{"compound": "monoclinic Ta₃BiO₉", "space_group": "P2₁/m", "method": "r2SCAN + SOC", "SOC-induced valence-band spin splitting [meV]": 0.00, "linear-in-k valence-band spin-splitting parameter [eV Å]": 0.00, "spin-splitting energy ΔE (CB) [meV]": 0.00, "linear spin-splitting coefficient of the conduction band [eV Å]": 0.00}
{"compound": "trigonal BaTiP₂O₈", "space_group": "P-3m1", "method": "r2SCAN", "unsigned quadrupole coupling constant (QCC) of Ti [MHz]": 1.23, "highest Ti NQR frequency [MHz]": 0.264, "electric field gradient (EFG) V_zz at phosphorus nuclei [×10²¹ V/m²]": -3.21, "quadrupole asymmetry parameter for phosphorus": 0.00}
{"compound": "orthorhombic BeTa", "space_group": "Cmcm", "method": "r2SCAN", "ħω_p (intraband, unscreened) [eV]": 5.29, "smallest eigenvalue of the unscreened plasma frequency tensor [eV]": 4.64, "lowest plasmon energy [eV]": 20.39, "plasmonic figure of merit −ε′/ε″ at 633 nm": 0.17, "absorptance averaged over the solar spectrum in the opaque limit [%]": 42, "daylight transmission at 10 nm thickness [%]": 44}
{"compound": "triclinic FeMgLi₂F₆", "space_group": "P1", "method": "r2SCAN+U", "mean atoms-in-molecules (AIM) basin volume for Li [Å^3]": 3.0, "mean atoms-in-molecules (AIM) basin volume for Mg [Å^3]": 4.5, "mean atoms-in-molecules (AIM) basin volume for Fe [Å^3]": 9.6, "mean atoms-in-molecules (AIM) basin volume for F [Å^3]": 13.8}
{"compound": "ScAl3C3", "space_group": "P63/mmc", "method": "r2SCAN + SOC", "r2SCAN band gap with spin-orbit coupling [eV]": 0.29}
{"compound": "monoclinic Ca₆Se₅", "space_group": "C2/m", "method": "r2SCAN+rVV10", "elastic constant C44 [GPa]": 36.1, "elastic constant C55 [GPa]": 36.8, "elastic constant C66 [GPa]": 31.2, "elastic constant C15 [GPa]": -7.2, "elastic constant C25 [GPa]": 6.8, "elastic constant C35 [GPa]": 0.1}
{"compound": "orthorhombic MoBaOF₄", "space_group": "Pbcm", "method": "r2SCAN+U shifted to the HSE06 gap", "calculated optical absorption onset relative to E_g [eV]": 0.25, "optical absorption edge at 10 μm⁻¹ (direct transitions only) [eV]": 1.84, "α at 589 nm (direct transitions only) [per μm]": 13, "ideal solar cell efficiency η (thickness L = 0.5 μm, direct absorption) [%]": 21.6}
{"compound": "orthorhombic Bi₄Ti₃Y", "space_group": "Fmmm", "method": "r2SCAN", "Y 4d PDOS at E_F (states/eV/Y atom)": 0.45, "Ti 3d PDOS at E_F (states/eV/Ti atom)": 0.65, "Bi 6s PDOS at E_F (states/eV/Bi atom)": 0.008, "Bi 6p PDOS at E_F (states/eV/Bi atom)": 0.10}
{"compound": "monoclinic PdLa₃Ge₃", "space_group": "C2/m", "method": "r2SCAN", "heat of formation [eV atom⁻¹]": -0.98}
{"compound": "monoclinic NpCrF₆", "space_group": "C2/m", "method": "r2SCAN+U", "shortest Cr–F distance [Å]": 1.91, "shortest Np–F distance [Å]": 2.32}
{"compound": "orthorhombic Ga₄Ca₃O₉", "space_group": "Cmm2", "method": "r2SCAN", "a-axis electron effective mass [mₑ]": 0.37, "effective mass of electrons along the crystallographic b axis [mₑ]": 0.39, "electron effective mass along the c axis [mₑ]": 0.41}
{"compound": "cubic Ru₄LaSb₁₂", "space_group": "Im-3", "method": "r2SCAN", "occupation n_5d per La atom": 2.0, "centroid of the occupied La 5d PDOS (E_F = 0) [eV]": -2.81, "occupation n_4f per La atom": 0.3, "centroid of the occupied La 4f PDOS (E_F = 0) [eV]": -1.01, "occupation n_4d per Ru atom": 7.6, "centroid of the occupied Ru 4d PDOS (E_F = 0) [eV]": -1.86}
{"compound": "monoclinic RuAgO₄F", "space_group": "C2/m", "method": "r2SCAN", "heat of formation [eV atom⁻¹]": -0.76}
{"compound": "ZrTiCS", "space_group": "P63mc", "method": "r2SCAN", "electronic density of states at the Fermi level N(E_F) [per eV per atom]": 0.22}
{"compound": "trigonal V₄SrBaN₈", "space_group": "P-31m", "method": "r2SCAN", "mean atoms-in-molecules (AIM) basin volume for Ba [Å^3]": 23.4, "mean atoms-in-molecules (AIM) basin volume for Sr [Å^3]": 18.0, "mean atoms-in-molecules (AIM) basin volume for V [Å^3]": 8.1, "mean atoms-in-molecules (AIM) basin volume for N [Å^3]": 16.6}
{"compound": "monoclinic Cu₂Rb₃CsP₂", "space_group": "Pm", "method": "r2SCAN+rVV10 shifted to the HSE06 gap", "real part of the refractive index at 589 nm with the electric field 33° off the a axis": 2.47, "n at 589 nm along the indicatrix axis 52° from the crystallographic c axis": 2.91, "refractive index for 589 nm light polarised parallel to the b-axis": 3.15}
{"compound": "orthorhombic GaAuSc₄O", "space_group": "Cmcm", "method": "r2SCAN", "calculated E_g (with SOC) [eV]": 0.00}
{"compound": "rhombohedral CrCl₃·6H₂O", "space_group": "R-3c", "method": "r2SCAN+U+rVV10", "occupation n_3d per Cr atom": 4.0, "chromium 3d band centre (filled states only, valence band top at zero) [eV]": -2.31, "occupation n_2p per O atom": 5.0, "oxygen 2p band centre (filled states only, valence band top at zero) [eV]": -4.74, "occupation n_1s per H atom": 0.4, "hydrogen 1s band centre (filled states only, valence band top at zero) [eV]": -7.16}
{"compound": "trigonal Sn₂Cu₂ZrSc", "space_group": "P3m1", "method": "r2SCAN", "lightness (L*)": 76, "CIE a*": 1, "CIELAB b* (+ yellow, − blue)": 3, "chroma (C*_ab)": 4}
{"compound": "trigonal AgAsSe₂", "space_group": "P3m1", "method": "r2SCAN+rVV10", "E_hull [meV/atom]": 120, "atomization energy per atom [eV atom⁻¹]": 2.93, "theoretical density [g/cc]": 5.33}
{"compound": "monoclinic K₂Cs₃P₄", "space_group": "C2/m", "method": "r2SCAN+rVV10", "E_hull [meV/atom]": 13, "atomization energy per atom [eV atom⁻¹]": 2.59, "theoretical density [g/cc]": 3.36}
{"compound": "tetragonal Ir₃Mo₂Mg", "space_group": "P4/mmm", "method": "r2SCAN", "occupation n_4d per Mo atom": 5.2, "centroid of the occupied Mo 4d PDOS (E_F = 0) [eV]": -3.03, "occupation n_5d per Ir atom": 8.0, "centroid of the occupied Ir 5d PDOS (E_F = 0) [eV]": -3.17}
{"compound": "orthorhombic Pa₂LuO₆", "space_group": "Immm", "method": "r2SCAN", "mean atomic volume [Å^3/atom]": 12.9}
{"compound": "Ba6ZrS8", "space_group": "Fm-3m", "method": "r2SCAN + SOC", "SOC-induced valence-band spin splitting [meV]": 0.00, "linear-in-k valence-band spin-splitting parameter [eV Å]": 0.00, "spin-orbit split-off energy of the conduction band [eV]": 0.014, "spin-splitting energy ΔE (CB) [meV]": 0.00, "linear spin-splitting coefficient of the conduction band [eV Å]": 0.00}
{"compound": "triclinic C₁₂H₆O₄·2H₂O", "space_group": "P-1", "method": "HSE06", "calculated VBM–CBM gap [eV]": 3.47}
{"compound": "hexagonal TlCdNd", "space_group": "P6₃/mmc", "method": "r2SCAN", "position of the reflectivity dip [nm]": 460, "R_min at the reflectivity dip [%]": 50}
{"compound": "Na2Cu2PuSe4", "space_group": "C2/m", "method": "r2SCAN", "electronic density of states at the Fermi level N(E_F) [per eV per atom]": 0.45}
{"compound": "hexagonal SnCdEu", "space_group": "P6₃mc", "method": "r2SCAN", "magnitude of the spin contribution to the europium magnetic moment in the presence of SOC [Bohr magnetons]": 6.85, "net μ_spin (SOC) [μB per formula unit]": 6.99}
{"compound": "RbHgAsCl6", "space_group": "P312", "method": "r2SCAN + SOC", "SOC-induced valence-band spin splitting [meV]": 6, "spin-splitting energy ΔE (CB) [meV]": 0.00}
{"compound": "trigonal barium antimonate", "space_group": "P-31m", "method": "r2SCAN shifted to the HSE06 gap", "n(0)": 1.79, "optical dielectric constant": 3.19, "RI at 589 nm": 1.81, "double refraction at long wavelengths": 0.028, "double refraction for 589 nm light": 0.030, "Abbe number": 45}
{"compound": "tetragonal Ir₃VLa₂P₄", "space_group": "P-4m2", "method": "r2SCAN", "mean atoms-in-molecules (AIM) basin volume for La [Å^3]": 19.6, "mean atoms-in-molecules (AIM) basin volume for V [Å^3]": 11.5, "mean atoms-in-molecules (AIM) basin volume for Ir [Å^3]": 19.6, "mean atoms-in-molecules (AIM) basin volume for P [Å^3]": 16.0}
{"compound": "hexagonal GaAgLa", "space_group": "P-6m2", "method": "r2SCAN", "electric field gradient (EFG) V_zz at silver nuclei [×10²¹ V/m²]": 20.0, "quadrupole asymmetry parameter for silver": 0.00, "electric field gradient (EFG) V_zz at gallium nuclei [×10²¹ V/m²]": 7.48, "quadrupole asymmetry parameter for gallium": 0.00, "unsigned quadrupole coupling constant (QCC) of Ga [MHz]": 30.9, "highest Ga NQR frequency [MHz]": 15.5}